F_O defect in a-In-Ga-Zn-O with a cation ratio of In:Ga:Zn = 1:1:4, at an O site originally bonded to Ga at 1.85 Å, Ga at 1.85 Å, Zn at 1.92 Å / HSE06 (relaxed in HSE06) (remark: a learned potential made the glass; not checked against measurements; one site in one model) / Fermi level, counted upwards from the conduction band minimum, at which the ion takes two electrons and parts into a neutral O vacancy and a distant ion (charge +1): 0.64 eV
pair of Cl-on-Se defects facing each other across a suspended 2H-WSe2 monolayer / dielectric-dependent range-separated hybrid r2SCAN / lowest-energy charge state for a mid-gap Fermi level: 0.00 e / upper end of the range of stable charges: 2 e / minimum stable charge state: -1 e